Simulation summary

- La3Ni4InGa (Cm): PBEsol energy of mixing ΔE_mix (reference states: La₃Ni₄Ga₂ and La₃Ni₄In₂, both in space group C2/m) 0.904 meV atom⁻¹